{"compound": "monoclinic ordered CsCuCdSe₀.₅S₁.₅", "space_group": "Cm", "method": "DFT-HSE06", "E_form [eV/atom]": -0.86}
{"compound": "tetragonal Hf₄MoGe₃ (hafnium molybdenum germanide)", "space_group": "I4/mcm", "system": "(101)-oriented surface, thickness t = 11.7 Å", "method": "DFT-HSE06", "theoretical energy band gap [eV]": 0.00}
{"compound": "hexagonal MgYZn intermetallic", "space_group": "P6̄2m", "system": "(101̄0)-oriented surface, thickness t = 19.3 Å", "method": "PET-OMAD-S (machine-learned potential)", "surface energy per unit area [J/m^2]": 1.16}
{"compound": "trigonal Sr₃NbTi₂O₉ (strontium niobium titanium oxide)", "space_group": "P3̄m1", "system": "nitrogen on the oxygen site (next to 2 Ti), substituted fraction x = 1/27", "method": "SevenNet-0 (machine-learned potential)", "ΔE_sub [eV]": 2.89}
{"compound": "Li2O", "space_group": "P42/mnm", "system": "(100) surface, 10.7 Å film", "method": "DFT-r2SCAN", "surface energy per unit area [J/m^2]": 0.94}
{"compound": "tetragonal Nb₅Mo intermetallic", "space_group": "P4/mmm", "system": "(110)-oriented surface, thickness t = 4.6 Å", "method": "SOGGA", "remark": "doubtful", "density of states within about 0.2 eV of the Fermi energy [states/eV per atom]": 1.241}
{"compound": "D019 WIr₃", "system": "tantalum on the iridium site, substituted fraction x = 1/18", "method": "HSE12", "density of states within about 0.4 eV of the Fermi energy [states/eV per atom]": 0.377}
{"compound": "Sc6ZnAl5", "space_group": "Cmmm", "system": "(010) surface, 21.2 Å film", "method": "DFT-PBEsol", "density of states within about 0.2 eV of the Fermi energy [states/eV per atom]": 0.520}
{"compound": "trigonal Ta₃Si₅C₈", "space_group": "P3m1", "method": "rMS-RPBEl", "density of states within about 0.4 eV of the Fermi energy [states/eV per atom]": 0.295}
{"compound": "Cu2SiSe3", "space_group": "Cc", "system": "(010) surface, 11.6 Å film", "method": "DFT-r2SCAN", "theoretical energy band gap [eV]": 0.49}
{"compound": "NaCl-type InTe", "system": "platinum on the indium site, substituted fraction x = 1/16", "method": "DFT-PBEsol", "remark": "doubtful", "ΔE_sub [eV]": 0.27}
{"compound": "Ni4Bi2Sb2As3P", "space_group": "P1", "method": "DFT-r2SCAN", "theoretical energy band gap [eV]": 0.00}
{"compound": "monoclinic VTeI", "space_group": "P2₁/m", "system": "sheet, 1 ML", "method": "r²SCAN+D3(BJ)", "theoretical energy band gap [eV]": 0.89}
{"compound": "BaSrPt2Ga2", "space_group": "P-3m1", "system": "(11-20) surface, 4.4 Å film", "method": "PET-OMAD-S (machine-learned potential)", "surface energy per unit area [J/m^2]": 0.68}
{"compound": "CoFCl", "space_group": "P21/m", "system": "sheet, 1 layer", "method": "rVV10", "electron effective mass m* [mₑ]": 4.21}
{"compound": "SrSiV2O8", "space_group": "P-3", "system": "(10-10) surface, 9.2 Å film", "method": "DFT-HSE06", "theoretical minimum direct energy gap [eV]": 4.610}
{"compound": "K2NaInBr4", "space_group": "P2/m", "system": "Pb substituting for In, 1 in 4", "method": "DFT-HSE06", "theoretical width of the largest electronic gap close to EF [eV]": 2.159, "theoretical E_gap (HOMO-LUMO) [eV]": 1.413, "total spin magnetic moment of the cell [μB]": 1, "maximum site-projected spin moment [μB]": 0.427}
{"compound": "orthorhombic CaCuO₂ (calcium copper oxide)", "space_group": "Cmmm", "system": "neutral calcium vacancy, calculated in a cell of 32 atoms", "method": "BEEF-vdW", "density of states within about 0.4 eV of the Fermi energy [states/eV per atom]": 0.622}
{"compound": "CaCu2Ge", "space_group": "P63/mmc", "method": "DFT-r2SCAN", "theoretical energy band gap [eV]": 0.00}
{"compound": "Y3Te2Se", "space_group": "I4/mmm", "system": "(110) surface, 11.8 Å film", "method": "HISS", "theoretical energy band gap [eV]": 0.00}
{"compound": "rhombohedral In₂Ga₃Al₂P₇ (indium gallium aluminum phosphide)", "space_group": "R3m", "system": "thallium on the indium site (site 1 of 2), with 25% thallium", "method": "mTASK", "theoretical width of the largest electronic gap close to EF [eV]": 1.768, "theoretical E_gap (HOMO-LUMO) [eV]": 1.768}
{"compound": "orthorhombic NbW₆Mo₅ intermetallic", "space_group": "Immm", "method": "PET-OMAD-S (machine-learned potential)", "average volume per atom [Å³/atom]": 15.7}
{"compound": "Cu2NiAsS4", "space_group": "I-42m", "method": "DFT-PBEsol", "cell parameter a [Å]": 5.203, "length of lattice vector c [Å]": 10.30}
{"compound": "orthorhombic AgGaSe₂", "method": "DFT-PBEsol", "electron effective mass m* [mₑ]": 0.05}
{"compound": "WMo3P6SbAs", "space_group": "Cm", "method": "DFT-PBEsol", "bulk modulus B [GPa]": 178}
{"compound": "monoclinic Au₆Sn₂Bi intermetallic", "space_group": "C2/c", "system": "(001)-oriented surface, thickness t = 7.0 Å", "method": "DFT-r2SCAN", "surface energy per unit area [J/m^2]": 0.45}
{"compound": "triclinic CuIn₂Se₃Cl", "space_group": "P1", "system": "neutral indium vacancy (site 2 of 2), calculated in a cell of 35 atoms", "method": "DFT-r2SCAN", "theoretical width of the largest electronic gap close to EF [eV]": 0.678, "theoretical E_gap (HOMO-LUMO) [eV]": 0.333}
{"compound": "orthorhombic Ca₃Ag₂AuPSb₂", "space_group": "Amm2", "method": "DFT-r2SCAN", "average distance from Au to its 12 nearest neighbors [Å]": 3.151}
{"compound": "tetragonal Y₅Au₄Al intermetallic", "space_group": "P4/mmm", "method": "DFT-HSE06", "remark": "doubtful: it includes the strain energy of another functional's geometry", "E_form [eV/atom]": -0.82}
{"compound": "(110) cubic CdPo surface", "space_group": "F4̄3m", "system": "thickness t = 11.8 Å", "method": "N12-SX", "theoretical energy band gap [eV]": 1.15}
{"compound": "cubic RhNi₃ intermetallic", "space_group": "Pm3̄m", "method": "DFT-HSE06", "magnetization M [μ_B/atom]": 1.04}
{"compound": "hexagonal Ta₂RuCo₃ intermetallic", "space_group": "P6₃/mmc", "system": "neutral tantalum vacancy, calculated in a cell of 36 atoms", "method": "optPBE-vdW", "density of states within about 0.4 eV of the Fermi energy [states/eV per atom]": 1.181, "total spin magnetic moment of the cell [μB]": 0.007, "maximum site-projected spin moment [μB]": 0.000}